Formula & Symmetry & Case & Theory & Average DOS within approximately ±0.2 eV of the Fermi level [states/eV per atom] \\
\hline
Nb4CN3 & P-3m1 & - & LAK & 0.339 \\
Co2HfSi2 & I4/mmm & at p = 12 GPa & LDA (VWN) & 0.477 \\